Computed values

- a-InGaZnO4 cooled at a rate of 270 × 10¹² K/s, O atom (neighbours Ga at 1.91 Å (which has 4 O), Zn at 1.97 Å (4 O), Zn at 2.05 Å (5 O), In at 2.63 Å (6 O); 1.75 Å from the defect) at an O vacancy (charge +2; the missing O was bonded to 1 In, 1 Ga and 1 Zn; nearest metals Ga at 1.7 Å, Zn at 2.4 Å, In at 2.9 Å, Zn at 3.1 Å and In at 3.6 Å): LAK ΔSCF on r²SCAN geometries (remark: not checked against measurements; a learned potential made the glass; the structure isn't a minimum in HSE06; without the cell's charged background, about 0.2 eV higher per unit of positive charge) core-level O 1s binding-energy shift (relative to its element's mean in the defect-free film) 0.49 eV